First-principles data

1. substitutional Ru at the Al site of the Σ5 (310)[001] symmetric tilt grain boundary in CsCl-type IrAl, substituting on the most open Al site, one solute atom per 0.85 nm²: DFT (r2SCAN) (remark: not checked against measurements) segregation energy from a substitutional site in bulk IrAl (negative if bound) -1.62 eV